DFT results

1. L12 CrPt3 in Pm-3m, no. 221, Bi-on-Cr substitution, substituted fraction x = 1/8: BEEF-vdW density of states N(E) averaged over approximately EF ± 0.4 eV 1.091 states/eV per atom, electron spin polarization in an energy window around EF 55.19 %, largest atomic spin magnetic moment 2.918 μB
2. AsBaFMg in P4/nmm, no. 129: GW (G0W0@r2SCAN) computed direct band gap 2.575 eV
3. Ag6Ga5Zn in C2/m, no. 12: r2SCAN meta-GGA formation enthalpy 0.04 eV per atom
4. CaSe3Sn2(010) slab in C2/m, no. 12, 19.0-Å-thick slab: HISS ionization potential 5.19 eV